wurtzite gallium mononitride, Sn_Ga-O_N | DFT-HSE06 | metastable transition level above valence band (+2/+1): 2.53 eV | metastable transition level below conduction band (+2/+1): 0.67 eV | metastable transition level above valence band (+1/0): 2.36 eV | metastable transition level below conduction band (+1/0): 0.83 eV
monoclinic HfO2 (P21/c), S on O's site next to Zr on Hf's site | DFT-r2SCAN (remark: S_O–Zr_Hf(+6) has rearranged away from the named sites; S_O–Zr_Hf(+6) may not be converged) | metastable transition level above valence band (+6/+5): 0.59 eV
wurtzite aluminium nitride (P63mc, #186), Y_Al-C_N | DFT-HSE06 | metastable transition level above valence band (+3/+2): 0.71 eV | metastable transition level below conduction band (+3/+2): 4.89 eV | metastable transition level above valence band (+2/+1): 0.62 eV | metastable transition level below conduction band (+2/+1): 4.97 eV | metastable transition level above valence band (+1/0): 0.55 eV | metastable transition level below conduction band (+1/0): 5.05 eV
monoclinic gallia, Mg_Ga-C_O | DFT-HSE06 (remark: the host may rearrange around C_O–Mg_Ga(+3)) | metastable transition level above valence band (+4/+3): 1.89 eV | metastable transition level below conduction band (+4/+3): 2.29 eV